DFT results

The band of the bend of OH bonded to Hf (mixed with the torsion of OH bonded to Si; one mode per cell) at the reacting site after the step Hf-O-H* + TiCl4 → Hf-O-TiCl3* + HCl (earlier: HfCl4 binds at O-H and loses Cl as HCl, then H2O replaces the grafted group's Cl with OH, releasing HCl (three times)) on alpha-cristobalite SiO2 (101) surface carrying 4.9 × 10¹⁴ single silanols/cm² (A_cell = 1.6 nm²) was studied in rev-vdW-DF2 (remark: not checked against measurements; the product may have lower forms), where its IR intensity per cell with the field normal to the surface equals 0.1 km/mol.